Formula & Space group & System & expt. & Theory & Remark & Result \\
\hline
zinc-blende indium arsenide & - & Ca atom occupying an In lattice site, q = -1, n_def = 1 × 10²⁰ cm⁻³, no scattering by free carriers & - & PBEsol (partly with r2SCAN force constants) + T-matrix and Boltzmann transport & the same calculation in r2SCAN missed its lab check on dopants that give free carriers; the defect's scattering is probably a little low; the host's gap nearly or wholly closes in this functional & mean phonon-defect scattering rate τ⁻¹ at a frequency of 0.5 THz 0.74 ns⁻¹; mean phonon-defect scattering rate τ⁻¹ at a frequency of 1 THz 80 ns⁻¹; mean phonon-defect scattering rate τ⁻¹ at a frequency of 1.5 THz 53 ns⁻¹; mean phonon-defect scattering rate τ⁻¹ at a frequency of 2 THz 38 ns⁻¹ \\
bare Mo(110) surface & - & MoO2Br2 adsorbed on a full inhibitor layer of bis(dimethylamino)dimethylsilane (bound by SiMe2(NMe2)2 → SiC6H17N2* + ½ H2; 2.0 per nm²), less one molecule per cell,, 1.54 nm² supercell & - & r2SCAN+rVV10 & not checked against measurements & adsorption energy of the intact molecule, negative when bound -5.97 eV \\
Ru substituting for W in free-standing monolayer 2H-WS₂ & - & - & - & dielectric-dependent range-separated hybrid r2SCAN & such values missed their lab check & ε(+/2+) − Ev 0.22 eV; Ec − ε(+/2+) 2.70 eV; CTL (+2/+1) w.r.t. vacuum -6.21 eV; ε(0/+) − Ev 1.18 eV; donor ionization energy (0/+) 1.75 eV; CTL (+1/0) w.r.t. vacuum -5.25 eV \\
orthorhombic Si₂N₂O (disilicon dinitride oxide) & Cmc2₁ & Mn atom occupying a Si lattice site, lowest formation energy configuration for each q & - & DD-r2SCAN & the supercell may bias an open shell's anisotropy; not checked against measurements & lowest eigenvalue of the elastic dipole tensor in charge state -1, with the Fermi level at the VBM (positive for lattice expansion) 4.6 eV; middle eigenvalue of the elastic dipole tensor, charge state -1, EF at the valence band maximum (positive for lattice expansion) 9.5 eV; highest principal component of the elastic dipole tensor, P_max (charge state -1, Fermi level at the valence band maximum, positive for expansion of the host) 15.1 eV \\
gaseous SnH(NH2)3 & - & name: triamidohydridotin & - & ωB97M-V//ωB97X-D3(BJ) & not checked against measurements & ionization energy without geometry relaxation 9.17 eV; ionization energy (adiabatic) 8.45 eV \\
interstitial H in amorphous InGaZnO4 of low density (5.24 g/cm³) & - & Fermi level at the conduction band minimum, against ½H2 & - & DD-PBE0 & a learned potential made the glass; the activation energy is too high, to judge by measurements & standard deviation across samples of the minimum formation energy plus long-range diffusion barrier, charge +1 0.16 eV \\
Si(100)-(2×1) with each dimer carrying OH on one atom and H on the other, OH always on the same side of the row & - & reaction O-H* + O-Si(SiCl3)Cl2* → (O)2Si(SiCl3)Cl* + HCl (later ligand exchange; following O-H* + Si2Cl6 → O-Si(SiCl3)Cl2* + HCl; the grafted Si is bonded to one O of the surface; SiCl3 = trichlorosilyl), 1.18 nm² surface cell & - & transition-state theory on ωB97M-V//r2SCAN+rVV10 with a CCSD(T) cluster correction & r2SCAN+rVV10 missed its lab check on barriers; may be largely strain & log10 of the rate coefficient for crossing the barrier, in s⁻¹, at 100 °C -3.3; log10 of the rate coefficient for crossing the barrier, in s⁻¹, at 200 °C -0.2; log10 of the rate coefficient for crossing the barrier, in s⁻¹, at 300 °C 1.8; log10 of the rate coefficient for crossing the barrier, in s⁻¹, at 400 °C 3.2 \\
monoclinic HfO2 & P21/c & N on O's site next to interstitial F, charge -1, spin 1/2, on the O site with 3 Hf at a mean 2.08 Å, about C1 symmetry, nucleus: Hf with 6 O at 2.07 to 2.31 Å, 1 N at 2.10 Å and 1 F at 2.25 Å, 2.1 Å from the atom with the most spin & - & r2SCAN on HSE06 geometries & this charge is never the stable one & net unpaired spin inside the atomic Voronoi polyhedron 0.005 electrons \\
interstitial N at the metastable form of the coincidence interface of NiAl(110) with N-terminated wurtzite AlN(000-1) & - & area per solute 0.93 nm², supercell with 8:11 surface cells, rotation angle 12.4°, in-plane strains in AlN of 3.7% and -2.7% & - & RPBE & not checked against measurements; an idealized interface, with no sites tried inside the AlN; the clean interface may be only metastable & ΔE_seg for the preferred segregation site, vs an interstitial site in bulk NiAl (<0 = bound) -1.51 eV \\
gaseous SnMe2(OMe) & - & name: methoxodimethyltin & - & r2SCAN-D4//ωB97X-D3(BJ) & not checked against measurements & ionization energy without geometry relaxation 7.40 eV; ionization energy (adiabatic) 6.59 eV; vertical electron affinity 1.16 eV; AEA 1.84 eV; VDE (anion) 2.34 eV \\
adsorbate-free Ge(100) with buckled Ge-Ge dimers in a p(2×2) arrangement & - & C atom (in C2H6N; bonded to 3 H and N; one of 2 alike) of the adsorbed product of the step SiMe3(NMe2) → SiMe3* + NMe2*, adsorbate coverage of 0.78 per nm² & - & r2SCAN ΔSCF on r2SCAN+rVV10 geometries & its lab check passed, but had no case like this; the product may have lower forms & carbon 1s ionisation energy referred to the adsorbate-free surface's vacuum level after calibration against a single measured line 289.81 eV \\
gas-phase dissociation LaH(NHMe)2 → La(NHMe)2 + H & - & - & - & ωB97M-V//ωB97X-D3(BJ) & not checked against measurements & BDE at 0 K 3.02 eV \\
amorphous indium-zinc oxide (1:2 In:Zn) & - & Zn atom (bonded to 4 O at 1.94 to 2.05 Å), non-defective cell, melt-quench realization 1 & - & HSE06 on r2SCAN geometries & such values missed their lab check; a learned potential made the glass & ⁶⁷Zn NQCC (C_Q) 20.2 MHz \\
pair of neutral Mo and Ag atoms in vacuum & - & lowest-energy electronic solution found & - & scalar-relativistic r2SCAN & - & E(next) − E(lowest) for the electron configurations found at R = 1.4 Å 0.10 eV; E(next) − E(lowest) for the electron configurations found at R = 1.5 Å 0.32 eV; E(next) − E(lowest) for the electron configurations found at R = 1.6 Å 0.77 eV \\
sixth transition state in the aqueous cleavage of the Si-N bond of Si(NH2)2F-NHSiH3 (a cluster model of silicon nitride) by H3PO4 & - & 2 further explicit waters, etchant at 1 mol/L, associative path; at this point: Si-N breaks & - & B3LYP-D4/C-PCM & - & Si-N bond distance (bond to the leaving group) 3.224 Å; abs(ν_imag) 71 cm^-1 \\
polar orthorhombic (Pca21) Hf0.5Zr0.5O2 & - & (101) film at -1% biaxial strain, one quasi-random Hf16Zr16O64 cell, single domain, axis 1 the long one and 3 along the polarization as counted from fluorite & - & r2SCAN+rVV10 & not checked against measurements & piezoelectric coefficient e33 -1.65 C/m2; piezoelectric coefficient e31 -1.49 C/m2; piezoelectric coefficient e32 -1.80 C/m2; piezoelectric coefficient e15 -0.23 C/m2; piezoelectric coefficient e24 0.67 C/m2 \\
gas-phase dissociative ionization e⁻ + W(O)Me → WMe + O⁺ + 2 e⁻ & - & - & - & r2SCAN-D4//ωB97X-D3(BJ) & not checked against measurements & minimum energy thermochemically required for the reaction at 0 K 21.07 eV \\
gas-phase dissociative electron attachment e⁻ + PH(NMe2) → P(NMe2) + H⁻ & - & - & - & B2GP-PLYP-D3(BJ)//ωB97X-D3(BJ) & not checked against measurements & minimum energy thermochemically required for the reaction at 0 K 2.61 eV \\
first transition state in the aqueous cleavage of the Ti-N bond of Ti(OOH)(OH)2-NHTi(OH)3 (a cluster model of titanium nitride in peroxide) by HCl & - & 3 further explicit waters, etchant at 1 mol/L, its parts already together, a path on which the metal first binds the new group; at this point: Ti-Cl forms & - & B3LYP-D4/C-PCM & - & Ti-N bond distance (bond to the leaving group) 2.087 Å; abs(ν_imag) 92 cm^-1; internuclear distance of the nascent Ti–Cl bond 3.206 Å; ∠(forming bond, bond to LG) 77 deg \\
gas-phase IrH(CO)₂ fragmenting into Ir(CO)₂ and atomic hydrogen & - & - & - & CCSD(T)//ωB97X-D3(BJ) & not checked against measurements; includes a large, rough spin-orbit shift & BDE at 0 K 2.84 eV \\
NHN adsorbed on the nitrogen-terminated (101̄1) face of epsilon-phase TaN & - & - & - & r2SCAN+rVV10//rev-vdW-DF2 & the same calculation in rev-vdW-DF2 missed its lab check & formation energy (reference species: NH₃(g), H₂(g)) -0.75 eV \\
α-quartz silica & - & P atom occupying an O lattice site, total magnetic moment 2 μB for q = +1 and 1 μB for q = 0 & - & HISS & the spin is unsure; such values missed their lab check & Franck–Condon relaxation energy in charge state +1 after a vertical transition from charge state 0 1.28 eV; Huang–Rhys factor on the q = +1 potential energy surface, starting from the q = 0 structure 34; effective phonon energy at charge +1, +1/0 configuration coordinate 31 meV; Franck–Condon relaxation energy in charge state 0 after a vertical transition from charge state +1 1.36 eV; Huang–Rhys factor on the q = 0 potential energy surface, starting from the q = +1 structure 35; effective phonon energy at charge 0, +1/0 configuration coordinate 32 meV \\
isolated slab of 5 cation layers cleaved from bulk α-Ga₂O₃ (corundum, R3̄c) along the (112̄0) plane & - & Miller indices referred to a 5.0 × 5.0 × 13.4 Å cell, clean surface & - & one-shot HSE06 on r2SCAN+rVV10 orbitals and geometries & not checked against measurements; the k-mesh can miss a band edge & ionization energy averaged over both surfaces 8.27 eV; electron affinity referenced to the mean vacuum level of the two surfaces 4.71 eV; calculated band gap Eg (counting any surface states) 3.6 eV \\
CH(ad) + O(ad) → C(ad) + OH(ad) on (111)-oriented Rh & - & - & - & rev-vdW-DF2 & - & transition-state C–H bond length for the bond being broken 1.35 Å; H-O bond length in the transition state (forming bond) 1.33 Å; magnitude of the imaginary frequency at the transition state in the rigid-slab approximation 1653 cm^-1; total net Bader charge of the adsorbed species in the TS geometry -0.92 e; ZPE correction to the forward barrier -0.13 eV \\
Cl/TiN(100) with 16.8 Cl atoms nm⁻² adsorbed on the originally clean surface & - & reaction 1/2 Cl2(g) → Cl(surface), 0.71 nm² surface cell & - & rev-vdW-DF2//r2SCAN+rVV10 & not checked against measurements; a rebuilt layer, which a real surface needn't reach; the slab may be too thin & coverage-averaged reaction energy, 0 → this coverage -1.53 eV; average reaction energy from 11.2 per nm² to this coverage -1.00 eV \\
gaseous MoCpH(CO) & - & name: carbonyl(cyclopentadienyl)hydridomolybdenum & - & ωB97M-V without VV10//ωB97X-D3(BJ) & not checked against measurements & mean static electronic polarizability ⟨α⟩ 16.2 Å³ \\
PH₃* on rutile SnO₂(110) fluorinated with 4.7 on-top and 4.7 bridging F per nm² & - & coverage 0.78 per nm², reacted: PH3F (with F from the surface, on F) & - & RPBE-D3//r2SCAN+rVV10 & not checked against measurements; electrons probably enter the slab's conduction band, so it's sensitive to the cell and method; depends on the slab's thickness; other products may be lower & adsorption energy of the reacted state relative to the gas-phase molecule (negative if exothermic) -1.21 eV \\
interstitial H in amorphous In2O3 & - & charge -1, with H bonded to In at 1.75 Å, In at 2.26 Å, and 2.33 Å from the nearest O & - & DFT-r2SCAN & a learned potential made the glass; this method's wavenumbers just missed their lab check & largest harmonic wavenumber of the hydrogen vibrations 1719 cm^-1; Bader charge of H -0.43 e \\
sapphire (alumina) & - & complex of a Cl atom occupying an O lattice site and the Al vacancy, charge -1, spin 1/2, about C1 symmetry, nucleus: Cl with 3 Al at 2.18 to 2.37 Å, part of the defect, 2.63 Å from the atom with the most spin & - & PBEsol on HSE06 geometries & the isotropic part lacks core polarization; in a test radical the isotropic part was over 25% off the all-electron value & ³⁵Cl isotropic hyperfine coupling constant 59.8 MHz; b(³⁵Cl) (with A∥ = a + 2b) 18.1 MHz \\
zinc-blende SiGe & - & Ge vacancy, ordered alloy, total magnetic moment 1 μB for q = -1 and 2 μB for q = -2 & - & HISS & the same atoms are lower as another defect; the spin is unsure; a lower electronic state was found; from an extrapolated curve; such barriers missed their lab check, and real ones can be far lower & Eb,p (classical, CC diagram, q = -2 before capture) 0.86 eV \\
D022 tantalum trialuminide & I4/mmm & - & formation enthalpy = -95.3 kJ/mol (298 K, Knudsen effusion mass spectrometry) & RPA@PBEsol//rev-vdW-DF2 & not checked against measurements & ΔEf -0.3 eV atom⁻¹ \\
MFM capacitor at V = 0 (film: Pca21 Hf₀.₅Zr₀.₅O₂ (111), both electrodes: Ru (0001)) & - & 6 cation planes thick, ordered alloy, hcp Ru strained to fit the film, abrupt single-domain model, polarization counted from cubic fluorite, with 1/2 O removed and 1/2 N added for each outermost cation at its top interface, polarized toward the top interface & - & r2SCAN+rVV10 & not checked against measurements & Δ(E_CBM − EF) at the top interface relative to the stoichiometric termination -0.40 eV \\